Calculated properties

MoO<sub>2</sub>I<sub>2</sub> on the (321) surface of molybdenum precovered with 10.8 oxygen atoms per nm², in-plane cell area 1.11 nm²
functional: rev-vdW-DF2
remark: the layer rearranges into a higher form than its reference, and a lower one may exist; it may split as it lands
shortest bond from adsorbate Mo to surface Mo: 2.51 Å
shortest bond from adsorbate I to surface Mo: 2.84 Å
shortest bond from adsorbate O to surface Mo: 2.00 Å
longest Mo-I bond length within the adsorbate: 2.96 Å
longest Mo-O bond length within the adsorbate: 2.25 Å

Mo(HBr)NBr3 adsorbed on Mo/N-terminated β-Mo2N(001)
functional: rev-vdW-DF2
remark: some starts fell apart, so it may be short-lived
shortest bond from adsorbate Mo to surface Mo: 2.85 Å
shortest bond from adsorbate Br to surface Mo: 2.60 Å
shortest bond from adsorbate N to surface Mo: 2.04 Å
longest Mo-Br bond length within the adsorbate: 2.95 Å
Br-H bond length within the adsorbate: 1.44 Å
Mo-N bond length within the adsorbate: 1.73 Å